Calculated properties

At the HSE06 level, Ra2ZnBi2 (Ibam) shows a calculated minimum vertical gap between the valence and conduction bands of 0.78 eV, a calculated Eg (with SOC) of 0.11 eV and a calculated smallest direct gap including spin–orbit coupling (SOC) of 0.11 eV. According to r2SCAN+rVV10, Na3Bi2NpTe6 (C2/m, monoclinic) has a cell volume per atom of 32.5 A^3/atom.